At the r2SCAN on HSE06 geometries level, Sc on Ga's site next to a vacancy of N in wurtzite GaN (P63mc) (charge -1, spin 1, about Cs symmetry, nucleus: Ga with 3 N at 1.99 to 2.01 Å, 2.89 Å from the atom with the most spin, mean of 2 alike) (remark: the ground state is unsure) shows a ⁶⁹Ga quadrupolar coupling constant CQ of -12.3 MHz and a Voronoi atomic spin population ρ of 0.264 electrons.
According to DFT-HSE06, As on a lattice site adjacent to a Si interstitial in diamond cubic silicon (M_tot = 0 μ_B at q = +1, M_tot = 1 μ_B at q = 0) (remark: it has rearranged away from the named sites; such values missed their lab check) has a ΔE_rel at q = +1, initial geometry q = 0 of 0.30 eV and a ΔE_rel at q = 0, initial geometry q = +1 of 0.31 eV.
At the rev-vdW-DF2 level, N2 adsorbed on the Al-terminated NiAl(100) surface (remark: this method missed its lab check on binding energies) shows a free energy of adsorption with harmonic vibrational contributions at 200 °C and 10 Pa of 0.19 eV, a free energy of adsorption with harmonic vibrational contributions at 300 °C and 10 Pa of 0.44 eV and a free energy of adsorption with harmonic vibrational contributions at 400 °C and 10 Pa of 0.69 eV.
At the DFT-PBEsol level, monolayer MoTe2 with an adsorbed Co_6 cluster (non-reacted adsorption configuration) (remark: the same calculation in r2SCAN+rVV10 missed its lab check; an atom lies within the surface; a larger cell may hold a lower, longer shape; rests on an intact structure that is metastable against reacting with the surface; the flat form isn't level) shows a heaped or upright minus flat-lying energy difference of -1.01 eV.
At the DD-RSH-CAM level, Hf-site K in ordered Hf0.5Zr0.5O2 (P-1, #2) (ordered phase of the alloy) shows a minimum K–O interatomic distance in charge state +1 of 2.33 Å, a Δr(K) from the lattice site, q = +1 of 0.68 Å, a minimum K–O interatomic distance in charge state 0 of 2.31 Å, a Δr(K) from the lattice site, q = 0 of 0.23 Å, a minimum K–O interatomic distance in charge state -1 of 2.31 Å and a Δr(K) from the lattice site, q = -1 of 0.20 Å.
According to rev-vdW-DF2, SiHCl2 on the Si-terminated (110) surface of Mo3Si precovered with 17.0 O/nm² (periodic surface cell of 1.35 square nanometres) (remark: the surface itself rearranges; the layer has a lower arrangement that the search missed; the search may have missed a lower arrangement of the layer; may include a further rebuilding of the surface) has a nearest-neighbor distance from adsorbate Si to surface Si of 2.35 Å, a d_max(Cl-Si) within the adsorbate of 2.06 Å and an internal Si-H bond length of the adsorbate of 1.49 Å.
According to r2SCAN+rVV10, one Kr atom in glassy Al3O3N (at one cell's bottleneck, in a ring of 5 Al, 3 N and 2 O atoms, centred 1.85 Å from the nearest atom of the undisturbed glass, closest contact Kr to Al 2.33 Å, at the transition state) (remark: a learned potential made the glass; bonds of the glass change; a lower path may be missing) has a highest harmonic frequency of the guest (host atoms fixed) of 300 cm⁻¹ and a 2nd highest harmonic normal-mode frequency of the gas species with the glass network fixed of 190 cm⁻¹.
According to ωB97M-V/SMD//B3LYP-D4 with 12 explicit outer waters, aqueous [Ru(C3H4N2)2(H2O)4]²⁺ (octahedral, singlet, ligand bound by 2 ring N, protonated at ring N ×2; ligand, in any protonation state: imidazole) has a net intrinsic atomic orbital charge of the outer-sphere water molecules of 0.42 e.
According to rev-vdW-DF2//r2SCAN+rVV10, the reaction O-H* + O-AlMe2* → (O)2AlMe* + CH4 (later ligand exchange; following O-H* + AlMe3 → O-AlMe2* + CH4; the grafted Al is bonded to one O and one OH of the surface) on hydroxylated (0001) slab of hexagonal La2O3 bearing 10.0 OH per square nanometer of surface (1.20 nm² simulation cell) (remark: not checked against measurements; may be largely strain; other bonds change too) has an overall reaction energy, products separated of -0.12 eV, a ΔE_rxn (adsorbed products, before desorption) of -0.27 eV and an E_des of the gaseous product of 0.15 eV.
At the transition-state theory on RPBE with PBEsol's prefactor level, a single Ti adatom at a B-type step on Ti(0001) (remark: the same calculation in r2SCAN+rVV10 missed its lab check on barriers; functionals disagree on its spin) shows a hopping rate per path for step descent at 25 °C of 8.2e-10 s⁻¹, a hopping rate per path for step descent at 100 °C of 1.7e-05 s⁻¹, a hopping rate per path for step descent at 250 °C of 1.4 s⁻¹ and a hopping rate per path for step descent at 400 °C of 740 s⁻¹.
At the PBEsol on HSE06 geometries level, an O vacancy with added 2 Cl (charge 0; 0.4 Å into the amorphous InGaZnO4 from the interface; nearest its centre are Cl at 0.9 Å, Cl at 2.4 Å and Al at 2.5 Å) in a stack of Al2O3 on InGaZnO4 (both amorphous) (remark: atoms' shifts narrowly missed their lab check; one small model of the interface; includes a wider rearrangement of the stack) shows an initial-state O 1s BE with the defect minus that without it, for one atom 3.9 Å from the defect center of -0.24 eV, a defect-induced In 3d core-level binding energy shift (initial-state approximation, single atom at 3.9 Å from the defect centre, lower-valued of 2 groups there) of 0.00 eV, an initial-state In 3d core-level shift (CLS) in binding energy due to the defect for a single atom at 3.9 Å from its centre (higher in value of 2 inequivalent sites there) of 0.75 eV, an initial-state Ga 2p BE with the defect minus that without it, for one atom 4.0 Å from the defect center of 0.06 eV, an initial-state O 1s BE with the defect minus that without it, for one atom 4.7 Å from the defect center of -0.09 eV and an initial-state Ga 2p BE with the defect minus that without it, for one atom 4.9 Å from the defect center of 0.03 eV.
At the harmonic transition-state theory on optB88-vdW//rev-vdW-DF2 level, the reaction Si2H6* → 2 SiH3* on Ni/Si-terminated NiSi(111) precovered with 1.3 iPr-amd per nm² (1.54 nm² cell, iPr-amd: N,N'-diisopropylacetamidinate) (remark: the same calculation in rev-vdW-DF2 missed its lab check on clean surfaces' barriers; an adsorbed state may be short-lived) shows a log10(kf/s⁻¹) at 200 °C of 2.1, a log10(kf/s⁻¹) at 300 °C of 3.6 and a log10(kf/s⁻¹) at 400 °C of 4.6.
At the r2SCAN + one-dimensional multiphonon theory with HSE06 coupling level, Ta at an interstitial site in beta-silicon nitride (M_tot = 2 μ_B at q = +3, M_tot = 3 μ_B at q = +2) (remark: the repulsion is overstated; such values missed their lab check badly, and real capture can be far faster) shows a direct nonradiative multiphonon hole capture cross section at T = 300 K, initial charge state +2 of 7.5e-24 cm².
According to HSE06 on r2SCAN+rVV10 geometries, an α-In2Se3-type single layer of AlGaSe2Te whose five atomic planes run Se, Al, Te, Ga, Se from the bottom up (polar form = fourfold metal below, reversed form = fourfold metal above, evaluated at the polar form's lattice) (remark: not checked against measurements; the polar form is unstable) has a calculated E_gap of 0.72 eV.
According to r2SCAN+rVV10, the band of the C-H stretch of CH3 bonded to N (the 4th highest in wavenumber of 7 such; 5 modes per cell) at the reacting site after the step Ta(NMe2)5 → Ta(NMe2)4* + NMe2* on clean Ru(0001) (slab model with a cell area of 1.0 nm²) (remark: such values missed their lab check in r2SCAN+rVV10; the product may have lower forms) has a harmonic wavenumber of the lowest mode in the band of 2942 cm⁻¹ and a harmonic wavenumber of the highest mode in the band of 2980 cm⁻¹.
At the HSE06-D3(BJ)//r2SCAN+rVV10 level, the reaction O-WCl4* + N2H4 → O-WCl3(NHNH2)* + HCl (co-reactant's ligand exchange; following O-H* + WCl5 → O-WCl4* + HCl; the grafted W is bonded to one O and one OH of the surface) on hydroxylated α-cristobalite SiO2(101) with 4.9 single silanols per nm² (1.63 nm² simulation cell) (remark: r2SCAN+rVV10 missed its lab check on barriers; other bonds change too; the saddle may be that of another motion) shows a reverse barrier height with respect to the products in their adsorbed state of 0.28 eV and a max(Ej − Ei) over all states i and later states j of the reaction path, including the desorbed state of 1.75 eV.
According to RPBE//rev-vdW-DF2, the HCOOH* → HCOO* + H* step on an Rh(111) slab with 2.5 Me-amd per nm² already adsorbed (1.57 nm² cell, Me-amd: N,N'-dimethylacetamidinate) (remark: the clean surface's value is doubtful; the clean surface's cell may differ in width) has a change in transition-state energy from the clean surface, with both energies relative to the gas of 0.21 eV.
At the r2SCAN + a Boltzmann size-effect model level, LuCu2 (Imma) ((110) top surface, current in that plane and perpendicular to [1-11], single crystal with fully diffuse surfaces) (remark: not checked against measurements; its bulk resistivity comes from a calculation that missed its lab check) shows a thin-film resistivity at 295 K and 5 nm thickness of 43.1 μΩ·cm, a thin-film resistivity at 295 K and 10 nm thickness of 32.7 μΩ·cm and a thin-film resistivity at 295 K and 20 nm thickness of 27.5 μΩ·cm.
At the RPBE level, C replacing Si at the coincidence heterointerface of CoSi(001) in the B20 structure and the N-terminated (111) face of TiN (1 solute per 1.15 nm², 6:15 surface unit cell match, twist angle 0°, TiN strain 1.5% and -2.4%) (remark: the same calculation in r2SCAN missed its lab check; an idealized interface, with no sites tried inside the TiN; the host has moments that may be an artifact; the interface was relaxed in a higher electronic state) shows a Rice-Wang strengthening energy per solute atom (positive = strengthening, negative = embrittling), solute remaining on the TiN surface of 0.59 eV.
According to DD-r2SCAN, Si-site Pt in 3C-silicon carbide (M_tot = 1 μ_B at q = +1, M_tot = 2 μ_B at q = 0) (remark: the spin is unsure) has a configuration coordinate displacement ΔQ for the +1/0 transition of 0.74 amu^½ Å and a ΔR_max between charge states +1 and 0 of 0.06 Å.
According to r2SCAN+rVV10, initially bare α-Al2O3(1-102), after replacing 12.3 O per nm² by S (1.22 nm² cell) (remark: a rebuilt layer, which a real surface needn't reach) has a ⟨q_Bader⟩, added S, CN_Al = 3 of -1.58 e and a mean S-Al bond length for added S bonded to 3 Al of 2.329 Å.
According to LAK on r2SCAN geometries, an O atom (bonded to 3 Ga; 3.67 Å from the defect) at interstitial H (charge +1; as a hydroxyl; nearest metals Ga at 2.5 Å, Ga at 2.5 Å, Ga at 2.7 Å, Ga at 2.9 Å and Ga at 3.1 Å) in non-crystalline Ga2O3 (remark: such values missed their lab check; a learned potential made the glass) has a ¹⁷O quadrupole coupling C_Q (eQV_zz/h) of 5.37 MHz.
According to optB88-vdW//rev-vdW-DF2, WOF4 adsorbed on Si-terminated tetragonal WSi2(112) precovered with 18.5 W per nm² (1.24 nm² cell) (remark: the same calculation in rev-vdW-DF2 missed its lab check on clean surfaces; an adsorbed state may be short-lived; it may split as it lands; the layer is metastable; it binds differently on the clean surface) has a change in adsorption energy relative to the clean surface (positive = weaker binding) of -4.79 eV.
According to DFT-PBEsol, a single cobalt adatom on Mo(110) whose surface layer is a quarter Bi (remark: the same calculation in r2SCAN+rVV10 missed its lab check on metal adatoms; the adatom is metastable, as it's lower once it enters or rearranges the surface; functionals disagree on its spin; the added element's arrangement is assumed) has an energy of adsorption from the free atom (negative for stable adsorption) of -4.450 eV.
At the DD-RSH-CAM level, Ti-site Sc in rhombohedral barium titanate (remark: less sure for a partly filled d or f shell; set by a bond between the host's own atoms, which hardly bind the guest; this method missed its lab check) shows a transition level (+1/−1) above Ev of 1.32 eV and a transition level (+1/−1) below Ec of 3.87 eV.
According to r2SCAN+rVV10, polar orthorhombic (Pca21) ZrO2 with Sr on 6.25% of the cation sites and Ta on 12.5% of the cation sites (stress-free, one quasi-random Zr26Ta4Sr2O64 cell, uniform polarization reversal with oxygen crossing the cation planes, through Pbcm) (remark: this method missed its lab check; real films switch at far lower fields) has an intrinsic coercive field from the maximum slope of the switching path, forward of 12.7 MV/cm and an intrinsic coercive field for backward switching, from the steepest slope of the energy path of 13.5 MV/cm.
At the harmonic transition-state theory on optB88-vdW//rev-vdW-DF2 level, Al(CH3)3F(ads) → Al(CH3)3(ads) + F(ads) on the Pt(111) surface (remark: the same calculation in rev-vdW-DF2 missed its lab check on barriers; a bond is so stretched that an adsorbate may be little more than its pieces; a lower minimum than the products' lies just after the saddle) shows a log10 of the reverse rate coefficient in s⁻¹ per surface site at 300 °C, for unit coverages of the reacting species of 12.2.
At the HSE06 on r2SCAN geometries level, an O atom (bonded to 2 Ga; 2.50 Å from the defect) at an O vacancy holding one H (charge -1; as H on metal; the missing O was bonded to 3 Ga; nearest metals Ga at 1.8 Å, Ga at 1.8 Å, Ga at 1.9 Å, Zn at 3.6 Å and Ga at 3.6 Å) in a-Ga-Zn-O (cation ratio Ga:Zn = 5:1) (remark: such values missed their lab check; a learned potential made the glass; metals trap two of the electrons) shows a ¹⁷O quadrupole coupling C_Q (eQV_zz/h) of -5.51 MHz.
At the RPBE at r2SCAN's lattice level, Si on Ga's site next to a vacancy of As in zinc-blende GaAs (F-43m) (charge 0, Cs symmetry) shows an average distance between the defect Si and its 3 neighbouring As atoms in a supercell of 64 lattice sites sampled at a single k-point of 2.458 Å.
According to RPBE//rev-vdW-DF2, Si3H8* dissociation to SiH3SiH2* and SiH3* on the Si-terminated TaSi2(10-12) surface at a precoverage of 7.9 Br nm⁻² (periodic surface cell of 1.53 square nanometres) (remark: the surface itself rearranges; an adsorbed state may be short-lived; it may split as it lands; the layer has a lower arrangement that the search missed; the layer rearranges into a higher form than its reference, and a lower one may exist; may include a further rebuilding of the surface; only an estimate, as no saddle converged; the reactant is unbound in this method, so this means little) has an intrinsic activation energy of the surface step, from the adsorbed reactant of 3.73 eV.
At the DFT-r2SCAN level, Al-site Y adjacent to a N interstitial in wurtzite aluminum nitride (q = +3) (remark: such values missed their lab check; an unsure alignment) shows an initial-state N 1s BE shift vs. pristine bulk (one atom, 1.2 Å from defect center) of 4.32 eV, an initial-state N 1s BE shift vs. pristine bulk (one atom, 1.4 Å from defect center) of 7.10 eV, an initial-state N 1s BE shift vs. pristine bulk (one atom, 2.5 Å from defect center) of 3.90 eV, an initial-state N 1s BE shift vs. pristine bulk (one atom, 2.6 Å from defect center) of 0.91 eV, an initial-state N 1s BE shift vs. pristine bulk (one atom, 2.8 Å from defect center) of 1.57 eV and an initial-state N 1s BE shift vs. pristine bulk (one atom, 2.9 Å from defect center) of 1.30 eV.
At the DFT-r2SCAN level, an O atom (bonded to 1 In and 3 Zn; 2.53 Å from the defect) at interstitial H (charge -1; as a hydroxyl; nearest metals Zn at 2.4 Å, In at 2.5 Å, Zn at 2.7 Å, In at 2.9 Å and In at 3.0 Å) in amorphous In-Ga-Zn-O (In:Ga:Zn = 2:1:2) (remark: such values missed their lab check; a learned potential made the glass; it may ionize in a larger cell; metals trap two of the electrons, and in HSE06 such forms are almost never as stable as charge +1) shows a ¹⁷O quadrupole coupling C_Q (eQV_zz/h) of -3.16 MHz and an asymmetry parameter of the nuclear quadrupole interaction of 0.71.